Computed values

Within r2SCAN+rVV10, the band of the rock of CH3 bonded to N (mixed with the antisymmetric N-C stretch of CH3 bonded to N; the 3rd highest in wavenumber of 3 such; 2 modes per cell) at the reacting site after the step SiMe3(NMe2) → SiMe3* + NMe2* on Ru(0001)-(2×2)-O (hcp hollow, 1/4 ML) (cell covering 1.0 square nanometres) (remark: the product may have lower forms) is found to have a weight of the assigned motion in the band of 61 %. Within r2SCAN+rVV10, the band of the rock of CH3 bonded to N (mixed with the antisymmetric N-C stretch of CH3 bonded to N; the 2nd highest in wavenumber of 4 such; 2 modes per cell) at the reacting site before the step O-H* + O-SiMe2(NMe2)* → (O)2SiMe2* + HNMe2 (earlier: SiMe2(NMe2)2 binds at O-H and loses NMe2 as HNMe2) on amorphous SiO2 surface with 4.1 OH groups per nm² (cell covering 1.5 square nanometres) (remark: one small patch, and a learned potential made the glass) is found to have a weight of the assigned motion in the band of 57 %. Within r2SCAN+rVV10, the band of the wag of CH2 bonded to C and Si (mixed with the rock of CH3 bonded to C; one mode per cell) at the reacting site after the step O-H* + Si(nPr)Cl3 → O-Si(nPr)Cl2* + HCl on hydroxylated monoclinic HfO2(-111), with 2.3 terminal OH and 2.3 bridging OH per nm² (1.3 nm² cell) (remark: the product may have lower forms) is found to have a weight of the assigned motion in the band of 73 %. The band of the symmetric Zn-O stretch of O bonded to Al and two Zn (mixed with the Zn-O stretch of OH bonded to two Zn; In-O stretch of OH bonded to Al and In; one mode per cell) at the reacting site after the step O-AlCl2* + H2O → O-AlCl(OH)* + HCl (earlier: AlCl3 monomer binds at O-H and loses Cl as HCl) on amorphous InGaZnO4 surface with 6.9 OH groups per nm² (cell covering 1.2 square nanometres) was studied in r2SCAN+rVV10 (remark: one small patch, and a learned potential made the glass; noisy force constants; the product may have lower forms; less sure, as it couples to atoms that were held), where its weight of the assigned motion in the band equals 27 %. Within r2SCAN+rVV10, the band of the twist of NH2 bonded to Hf and Si (mixed with the rock of NH2 bonded to Hf and Si; the lower in wavenumber of 2 such; one mode per cell) at the reacting site after the step N-H* + N-Hf(NH2)3* → (N)2Hf(NH2)2* + NH3 (earlier: HfCl4 binds at N-H and loses Cl as HCl, then NH3 replaces the grafted group's Cl with NH2, releasing HCl (three times)) on β-Si3N4(0001) functionalized with NH2 at 6.0/nm² and NH at 6.0/nm² (cell covering 1.5 square nanometres) (remark: the product may have lower forms) is found to have a weight of the assigned motion in the band of 24 %.